Calculated properties

Within rev-vdW-DF2, a single scandium solute atom on a substitutional site 3.0 Å below the (10-10) surface of ruthenium is found to have a height of Sc relative to the top atomic plane of the clean surface of -2.98 Å, an off-centre displacement of the scandium atom of 0.02 Å, a minimum Sc–Ru interatomic distance of 2.69 Å, an AIM atomic charge q_Sc of 1.34 e and a maximum displacement of the host atoms of 0.08 Å.
V_O + S near the interface of a-HfO2 on a-InGaZn4O7 (in the amorphous HfO2, 0.2 Å away from interface 1) was studied in HSE06 (remark: one site in one model; the defect moves or rebonds away from this site; a lower structure may be missing; the passivant doesn't stay bonded at the defect; includes a wider rearrangement of the stack; an unsure charge correction; its depth differs with its charge; not checked against measurements), where its passivation reaction energy with bulk orthorhombic S8 as atom reservoir (exothermic if negative), Fermi level at midgap of amorphous InGaZn4O7 equals -2.36 eV and its energy change on passivating with H2S and liberating H2 (negative if exothermic), EF at mid-gap of amorphous InGaZn4O7 equals -1.94 eV.
Within r2SCAN+rVV10, monoclinic (P21/c) ZrO2 with Al on 12.5% of the cation sites and compensating vacancies on 3.12% of the O sites, with the dopants clustered on neighbouring sites (Zr28Al4O62 supercell, zero stress) is found to have a Bader charge of Al (average) of 2.59 e, a Bader charge of Zr (average) of 2.67 e and a Bader charge of O (average) of -1.38 e.
a Ge_2Si≡Ge• centre near the interface of SiO2 on relaxed Si0.25Ge0.75(001) (0.5 Å into the Si0.25Ge0.75 from interface 2, total charge 0, reaction: Ge• + HCl → Ge-Cl + H) was studied in r2SCAN+rVV10 (remark: one path at one site in one model; not checked against measurements), where its energy of the separated products relative to the separated reactants equals 0.93 eV.
The V_{Si}-Bi_{Si} associate in diamond cubic Si (space group Fd-3m) (charge -1, spin 1, about C3v symmetry, nucleus: Si with 4 Si at 2.36 to 2.37 Å, 2.36 Å from the atom with the most spin, mean of 6 alike) was studied in DD-PBE0 on HSE06 geometries, where its Voronoi spin population of the atom equals 0.037 electrons.
a vertical stack of monolayer ZrSe2 (top) and polar monolayer CuBiP2Se6 (bottom) (√3×√3 overlayer rotated by 30° on a 1×1 polar layer strained to match it, the polar layer's out-of-plane polarization pointing away from ZrSe2, which sits on the face lacking Cu) was studied in rev-vdW-DF2 (remark: not checked against measurements), where its computed band gap Eg equals 0.4 eV.
Within r2SCAN+rVV10//rev-vdW-DF2, the reaction SiH3CH3* → SiH2CH3* + H* on Ru/Si-terminated CsCl-type RuSi(110) precovered with 7.2 Cl per nm² (0.97 nm² cell) (remark: not checked against measurements; the layer rearranges into a higher form than its reference, and a lower one may exist; the surface itself rearranges) is found to have a reaction energy at infinite separation of the adsorbed species of -0.03 eV.
A loss peak (mostly the O-H stretch of weakly hydrogen-bonded OH bonded to Si; the higher in wavenumber of 2 such) in the infrared difference spectrum (after less before, reacting groups only, field normal to the surface, 20 cm-1 line width) of the step O-H* + HfI4 → O-HfI3* + HI on hydroxylated α-cristobalite SiO2(101) (single silanols, 4.9 OH/nm²) (1.6 nm² per periodic cell) was studied in r2SCAN+rVV10 (remark: not checked against measurements; the product may have lower forms), where its per-cell reduction in infrared intensity IIR, from peak height as a single-line equivalent equals 11 km/mol.
Within HSE06, C on N's site with added H near the interface of Si3N4 on the polar faces of GaN (6.0 Å into the GaN from interface 2, the N face, (000-1), of GaN against Si3N4) (remark: one site in one model; not checked against measurements) is found to have a ΔE_rxn for passivation at EF = (EC + EV)/2 of GaN (molecular H2 reservoir, negative = exothermic) of -0.26 eV.
the reaction WH2(C5H5)2 + BCl3 → WHCl(C5H5)2 + BHCl2 in the gas phase was studied in PW6B95-D3(BJ)//ωB97X-D3(BJ) (remark: not checked against measurements), where its singlet TS enthalpy relative to isolated reactants (T = 298 K) equals 39.8 kJ/mol.
a capacitor stack at 0 V (film: wurtzite AlN (0001), both electrodes: Ru (0001)) (8 cation planes thick, hcp Ru strained to fit the film, abrupt single-domain model, with 1/3 N added for each outermost cation at its top interface, polarized away from the top interface) was studied in PBEsol on r2SCAN+rVV10 geometries (remark: not checked against measurements; includes any change in the interface's reconstruction), where its uncorrected N incorporation energy at the stoichiometric interface, referenced to N2 at 0 K equals 0.51 eV per N added.
Within RPBE on r2SCAN geometries, Ca migration by the vacancy mechanism in W (space group Pm-3n) (on W's site, paired with a vacancy of W) (remark: the same calculation in r2SCAN missed its lab check on differences between solutes) is found to have a Q with thermal equilibrium vacancies of 5.47 eV and an activation energy of diffusion at a fixed vacancy concentration of 2.00 eV.